amorphous InGaZnO4, Ga atom (with a share of the trapped electrons; neighbours O at 1.85, 1.88 and 1.90 Å; nearest metal In at 2.64 Å; 1.59 Å from the defect) at an O vacancy (charge 0; the missing O was bonded to 1 In, 1 Ga and 1 Zn; nearest metals In at 1.4 Å, Ga at 1.6 Å, Zn at 2.3 Å, Zn at 2.8 Å and Zn at 3.0 Å)
functional: r²SCAN
remark: a learned potential made the glass
Δn_s in the atomic sphere relative to the same atom without the defect: 0.07